Computed values

the reaction TiI4(g) + 3/2 Si3H8(g) → TiSi2(s) + SiI4(g) + 3 H2(g) + 3/2 SiH4(g) by RPBE//rev-vdW-DF2 (remark: this method missed its lab check, putting depositions too far uphill) => electronic reaction energy 0.18 eV, reaction free energy with each gas at 1 bar (200 °C) -1.15 eV, reaction free energy with each gas at 1 bar (300 °C) -1.40 eV, reaction free energy with each gas at 1 bar (400 °C) -1.64 eV
α-cristobalite SiO2(101) with 4.9 single silanols per nm², surface O atom (bonded to Si, and to Sb of the adsorbate; 0.4 Å below the adsorbate-free surface's top heavy atom) beside the adsorbed product of the step O-H* + Sb(NMe2)3 → O-Sb(NMe2)2* + HNMe2, coverage 0.61 per nm² by PBEsol ΔSCF on r²SCAN+rVV10 geometries (remark: its lab check passed, but had no case like this; the product may have lower forms; less sure, as electrons probably drifted into a level that the hole pulls down) => core-level O 1s binding energy (from the vacuum level of the adsorbate-free surface, calibrated to one measured line) 536.95 eV, core-level O 1s binding-energy shift (relative to the substrate's own line) -0.99 eV
the reaction Ru(dmbd)(CO)3* → Ru(CH3C(CH2)C(CH2)CH2)(CO)3* + H* on Ru(10-15) precovered with 11.8 H per nm², 1.69 nm² cell, dmbd: 2,3-dimethylbutadiene by RPBE//rev-vdW-DF2 => energy of the transition state relative to the gas-phase reactant 2.38 eV
second intermediate in the aqueous oxidation of the Si-C bond of SiF3-CH2SiH3 (a cluster model of SiC or SiCO) by H2O2 with F⁻, 3 further explicit waters, etchant at 1 mol/L, its parts already together, multistep oxidation; at this point: adduct by ωB97M-V/SMD//B3LYP-D4 => Si-C Wiberg bond order (bond to the leaving group) 0.67, intrinsic atomic orbital charge on the central Si 1.86 e, intrinsic atomic orbital charge on the leaving C -1.10 e, Si-O Wiberg bond order (new bond) 0.48